r2SCAN+U shifted to the HSE06 gap run on MoPO4 (space group Cmcm, No. 63) finished: static refractive index n(0) = 1.88, optical permittivity ε_opt = 3.55, 589 nm refractive index = 1.92, birefringence in the long-wavelength limit = 0.078, 589 nm birefringence = 0.084, Abbe number = 36